Computed values

Within r²SCAN, a free-standing [110] NW (diameter 0.6 nm) of cubic molybdenum (Mo) [Im$\bar{3}$m] (periodic cell containing 8 atoms) (remark: this method missed its lab check on elements' work functions; magnetic here, unlike the bulk, perhaps spuriously; counted from a Fermi level inside its gap) is found to have a work function Φ of 3.96 eV. wurtzite-structure AlN containing 8.33 at.% magnesium and 8.33 at.% silicon relative to total cations ((0001) monodomain film, in-plane biaxial strain -2%, a single quasi-random Al$_{40}$Mg$_{4}$Si$_{4}$N$_{48}$ configuration) was studied in GGA-PBEsol (remark: not checked against measurements), where its stiffness coefficient C11 equals 398 GPa, its stiffness coefficient C12 equals 160 GPa, its stiffness coefficient C13 equals 108 GPa, its stiffness coefficient C33 equals 389 GPa and its stiffness coefficient C44 equals 98 GPa.